DFT results

## HgAs2Cl6 (C2/c)
r2SCAN+rVV10 results
Vzz(Hg): -45.4 ×10²¹ V/m²
(Vxx − Vyy)/Vzz at the Hg site: 0.00
absolute value of the nuclear quadrupole coupling constant of mercury: 425 MHz
highest zero-field quadrupole resonance frequency of the Hg nuclei: 212 MHz

## La3Au2Ga9 (Immm)
r²SCAN results
Vzz(Au): 1.16 ×10²¹ V/m²
(Vxx − Vyy)/Vzz at the Au site: 0.21
absolute value of the nuclear quadrupole coupling constant of gold: 15.4 MHz
highest zero-field quadrupole resonance frequency of the Au nuclei: 7.74 MHz

## IrCu3Zn (P2_1/m)
r²SCAN results
Vzz(Ir): 1.18 ×10²¹ V/m²
(Vxx − Vyy)/Vzz at the Ir site: 0.22
absolute value of the nuclear quadrupole coupling constant of iridium: 23.2 MHz
highest zero-field quadrupole resonance frequency of the Ir nuclei: 11.7 MHz

## KIrV2O8 (C2/m)
r²SCAN results
Vzz(Ir): -11.9 ×10²¹ V/m²
(Vxx − Vyy)/Vzz at the Ir site: 0.66

## Zr2Ir2Au (P4/mbm)
r²SCAN results
Vzz(Ir): 13.4 ×10²¹ V/m²
(Vxx − Vyy)/Vzz at the Ir site: 0.24

## AuRhSnS3 (Cmcm)
r²SCAN results
Vzz(Au): -30.2 ×10²¹ V/m²
(Vxx − Vyy)/Vzz at the Au site: 0.96
absolute value of the nuclear quadrupole coupling constant of gold: 399 MHz
highest zero-field quadrupole resonance frequency of the Au nuclei: 229 MHz

## Sc3Mg3PdAu2 (P-62m)
r²SCAN results
Vzz(Au): 13.8 ×10²¹ V/m²
(Vxx − Vyy)/Vzz at the Au site: 0.00
absolute value of the nuclear quadrupole coupling constant of gold: 182 MHz
highest zero-field quadrupole resonance frequency of the Au nuclei: 91.1 MHz

## TaV5Ir2 (P-4m2)
r²SCAN results
Vzz(Ir): -3.41 ×10²¹ V/m²
(Vxx − Vyy)/Vzz at the Ir site: 0.10

## YMg2AgAu4 (R-3m)
r²SCAN results
Vzz(Ag): -0.58 ×10²¹ V/m²

## La3IrAs (Cmcm)
r2SCAN+rVV10 results
Vzz(Ir): -9.35 ×10²¹ V/m²
(Vxx − Vyy)/Vzz at the Ir site: 0.55
absolute value of the nuclear quadrupole coupling constant of iridium: 184 MHz
highest zero-field quadrupole resonance frequency of the Ir nuclei: 96.8 MHz

## PtCu4Si (C2/m)
r²SCAN results
Vzz(Pt): 9.80 ×10²¹ V/m²
(Vxx − Vyy)/Vzz at the Pt site: 0.39

## Y2NiAuAl4 (Amm2)
r²SCAN results
Vzz(Au): 15.7 ×10²¹ V/m²
(Vxx − Vyy)/Vzz at the Au site: 0.12